Calculated properties

CoZn5 (space group R32) by SevenNet-l3i5 (machine-learned potential) -> cell volume per atom 14 Å3/atom
ScAlN2 (space group P3m1), ε_biax = -1% in the (11-20) plane by RS-DDH -> theoretical band gap Eg 4.6 eV
Cs2NaIrO6 (space group Fm-3m) by MACE-MPA-0+D3(BJ) (machine-learned potential) (remark: without LO-TO splitting) -> highest-frequency Γ mode without LO–TO splitting 730 cm⁻¹
Sr2La2Ag2Se5S (space group C2/m) by PBEsol+D3(BJ) -> hole effective mass mh* harmonically averaged over directions 0.401 mₑ
AgAlGeSeS3 (space group P1) by WC -> cell volume per atom 22 Å3/atom
YGaF6 (space group Fm-3m), -2% biaxial strain in the (001) plane by DFT (r2SCAN) -> density 3.519 g/cm3, mean nearest-neighbour distance 1.896 Å, minimum first-shell distance around Y 2.124 Å, maximum distance from Y to its first-shell neighbors 2.175 Å, ε⊥ (normal to the (001) plane) 0.410 %
half-Heusler TiPtGe (space group F-43m), +1.5% biaxial strain in the (110) plane by GW (G0W0@PBE) -> theoretical band gap Eg 1.1 eV
CaZn3Ga (space group I4mm) by r²SCAN-L -> theoretical band gap Eg 0.0 eV
TiMoCN (space group P-6) by r²SCAN+SOC -> mean density of states in a window of roughly ±0.4 eV centred on EF 0.421 states/eV per atom
InGa4PAs4 (space group R3m) by GFN1-xTB (tight binding) (remark: without LO-TO splitting) -> highest-frequency Γ mode without LO–TO splitting 325 cm⁻¹
ZrS2 (space group P63mc), -4.5% biaxial strain in the (0001) plane by BEEF-vdW -> theoretical band gap Eg 0.7 eV [observed: ZrS2 (P-3m1): band gap = 1.68 eV (n-type)]
CH3Cl (space group Cmc21) by HSE06+D3 -> theoretical band gap Eg 7.2 eV
cubic mercury telluride (space group F-43m), pressure: 4 GPa by hybrid DFT (HSE06) -> theoretical band gap Eg 0.2 eV [observed: HgTe (F-43m) at ambient pressure: band gap = 0.0 eV (300 K)]
SiSn (space group Fmmm), +0.8% biaxial strain in the (010) plane by SevenNet-l3i5 (machine-learned potential) -> E(ε) − E(0) 1.242 meV atom⁻¹, average of the two in-plane principal stresses (tension taken as positive) 0.849 GPa
Sc4SbTe4 (space group C2/m), uniaxial strain ∥ [001]: -1% by DFT (PBEsol) -> theoretical band gap Eg 0.0 eV
Na2Te (space group P4/nmm) by DD-r²SCANH -> theoretical lowest direct band-gap energy E_dir 3.220 eV
Mg2ZrSO3 (space group Cm) by optPBE-vdW -> cell volume per atom 15 Å3/atom
V5Ni (space group P2/m), ε_biax = +1.5% in the (001) plane by DFT (r2SCAN) -> lowest optical phonon frequency at Γ (imaginary shown as negative) 139.8 cm⁻¹
TaZrMo2P4 (space group Amm2) by PET-OMat-S (machine-learned potential) -> bulk modulus 176 GPa
AgHg2ScSe3S (space group Cm) by evGW@r²SCAN -> theoretical lowest direct band-gap energy E_dir 1.766 eV
CaRhN (space group P4/mmm) by DFT (r2SCAN) -> enthalpy of formation -0.7 eV/atom
Ga5AlP4Bi2 (space group Pmm2) by DFT (r2SCAN) -> lowest optical phonon frequency at Γ (imaginary shown as negative) 36.47 cm⁻¹, κl,avg (300 K) 11.37 W/(m K), isotopically pure lattice thermal conductivity κ_pure at 300 K, averaged over x, y and z 11.47 W/(m K)
Sr2MnSnO6 (space group I4/m), -2.4% biaxial strain in the (001) plane by DFT (PBEsol) -> highest spin magnetic moment among all atomic sites 2.465 Bohr magnetons, E(ε) − E(0) 13.79 meV atom⁻¹, average of the two in-plane principal stresses (tension taken as positive) -7.931 GPa
1T-titanium disulfide by DFT-LDA (remark: without LO-TO splitting) -> highest-frequency Γ mode without LO–TO splitting 388 cm⁻¹
YCuIn5 (space group P4/mmm) by DFT (r2SCAN) -> lattice parameter along the a axis 4.637 Å, unit-cell edge length c 7.530 Å, density 7.451 g/cm3, mean nearest-neighbour distance 2.897 Å
cubic BaMoO3, uniaxial strain ∥ [001]: +1% by hybrid DFT (HSE06) -> lowest optical phonon frequency at Γ (imaginary shown as negative) 142.1 cm⁻¹
LaMn2Sb2 (space group P-3m1) by vdW-DF2 -> cell volume per atom 28 Å3/atom
ZrCuZn2 (space group F-43m) by rSCAN -> mean density of states in a window of roughly ±0.2 eV centred on EF 0.329 states/eV per atom, average Fermi velocity 6.910 10⁵ m/s
TiSiC2 (space group P63mc) by DFT (r2SCAN) -> cell volume per atom 12 Å3/atom
LaInS2 (space group Pmma) by DFT (PBEsol) -> mean density of states in a window of roughly ±0.2 eV centred on EF 0.402 states/eV per atom
WMoRu5Ir (space group Amm2) by r²SCAN+SOC -> cell volume per atom 14 Å3/atom
Nb2As (space group I4/mmm) by HISS -> theoretical band gap Eg 0.0 eV